trigonal ZnScO (space group P3) by r²SCAN (remark: the magnetic order is undecided) => maximum magnetic moment on an individual atom 0.22 μB, saturation magnetic polarisation J_s 0.01 T, Fermi-level spin polarization magnitude 11 %, ferromagnetic stabilization energy relative to the lowest competing magnetic order 0.0 meV per magnetic atom
orthorhombic CeBN (space group Cmcm) by r²SCAN (remark: the magnetic order is undecided) => maximum magnetic moment on an individual atom 0.22 μB, saturation magnetic polarisation J_s 0.00 T, Fermi-level spin polarization magnitude 0.00 %, ferromagnetic stabilization energy relative to the lowest competing magnetic order 0.0 meV per magnetic atom